Simulation summary

We ran r2SCAN+rVV10 on the (01-15) surface of Y4As3 (R-3m) and found that its surface energy per unit area is 1.00 J/m^2.
When the (110) Sr5Ti5O13 surface (No. 2) is calculated with r2SCAN, the surface energy per unit area is 1.10 J/m^2.
We ran r2SCAN+rVV10 on the (130) In2Te2S surface (No. 44) and found that its surface energy per unit area is 0.41 J/m^2.
We ran r2SCAN on the (112) GaVO4 surface (No. 82) and found that its surface energy per unit area is 0.71 J/m^2.
We ran r2SCAN on the (21-31) Sc3Pd2In3 surface (No. 189) and found that its surface energy per unit area is 1.32 J/m^2.
When the (021) KLiP2O6 surface (No. 15) is calculated with r2SCAN, the surface energy per unit area is 0.49 J/m^2.
We ran r2SCAN+rVV10 on the (103) Ba2SrO3 surface (No. 71) and found that its surface energy per unit area is 0.58 J/m^2.
When the (01-12) Pd3Ge4 surface (No. 166) is calculated with PBEsol, the surface energy per unit area is 1.00 J/m^2.
When the (100) Cd4Se3S surface (No. 31) is calculated with r2SCAN+rVV10, the surface energy per unit area is 0.46 J/m^2.
When the (10-12) LiGeSbTe3 surface (No. 156) is calculated with r2SCAN+rVV10, the surface energy per unit area is 0.34 J/m^2.
When the (211) CaPd8 surface (No. 139) is calculated with r2SCAN, the surface energy per unit area is 1.45 J/m^2.
We ran r2SCAN on the (111) surface of NbAl3 (Pm-3m) and found that its surface energy per unit area is 0.86 J/m^2.
We ran r2SCAN on the (10-14) CaPbTe2 surface (No. 166) and found that its surface energy per unit area is 0.27 J/m^2.
We ran r2SCAN+rVV10 on the (013) Sb3AsS6 surface (No. 26) and found that its surface energy per unit area is 0.28 J/m^2.
We ran r2SCAN on the (10-10) Cs2SnGe3O9 surface (No. 176) (remark: may be polar) and found that its surface energy per unit area is 1.34 J/m^2.
We ran r2SCAN on the (001) surface of Y2SiS (I41/amd) and found that its surface energy per unit area is 0.79 J/m^2.
When the (001) V6Mo5Fe surface (No. 71) is calculated with r2SCAN, the surface energy per unit area is 2.78 J/m^2.
We ran r2SCAN+U on the (011) SrLaMnSbO6 surface (No. 7) (remark: may be polar) and found that its surface energy per unit area is 1.30 J/m^2.
We ran r2SCAN on the (112) Fe5Co4 surface (No. 139) and found that its surface energy per unit area is 2.81 J/m^2.
When the (110) Cd3ZnS4 surface (No. 215) is calculated with r2SCAN, the surface energy per unit area is 0.48 J/m^2.
When the (10-10) langasite-type La3Zn3Ge2SbO14 surface is calculated with r2SCAN, the surface energy per unit area is 0.85 J/m^2.
When the (11-20) surface of KZn4Sb3O12 (R3) is calculated with r2SCAN, the surface energy per unit area is 1.21 J/m^2.
When the (010) surface of NaPb4S5 (Immm) is calculated with r2SCAN+rVV10, the surface energy per unit area is 0.38 J/m^2.
When the (100) SiSe surface (No. 14) is calculated with r2SCAN, the surface energy per unit area is 0.04 J/m^2.